DFT results

Calculations on N₂H₄ adsorbed on the clean Pt(111) surface (molecular adsorption, coverage 0.94 nm⁻²) with rev-vdW-DF2 yield a shortest bond length between an N atom of the adsorbate and an Pt atom of the surface of 2.10 Å.